Computed values

| Compound | Case | Method | Remark | Result |
|---|---|---|---|---|
| a free-standing (001) film of 12 cation layers cut from polar orthorhombic (Pca21) Hf0.5Zr0.5O2 | polar axis c, Hf and Zr in alternate planes, 1×2 cell, with 1 × (O²⁻ added on the positive face and O²⁻ taken off on the negative face) per 53 Å² cell | PBEsol on r²SCAN+rVV10 geometries | not checked against measurements; rough, as the bare film leaves this phase | total-energy difference from the pristine slab per charge pair introduced at the surfaces (negative = stabilizing) 1.150 eV |
| polar o-phase (Pca21) HfO2 (111) film with 5 layers of metal ions and vacuum on both sides | polar axis [001], H2O-covered surfaces (1 H2O/45 Å² each) | r²SCAN+rVV10 | this method missed its lab check; includes the effect of the field from its faces' net charge | energy of adsorption on the initially bare film, per H2O (negative when energetically favoured) -1.772 eV |
| polar o-phase (Pca21) ZrO2 (001) film with 6 layers of metal ions and vacuum on both sides | c as the polar axis, negative surface decorated with H⁺ and positive surface with OH⁻, 2 of each per 1×2 cell of area 53 Å² | HSE06 on r²SCAN+rVV10 geometries | not checked against measurements; rough, as the bare film leaves this phase | H2O adsorption energy per pair of charges placed on the faces, relative to the clean slab (negative if exothermic) -1.233 eV |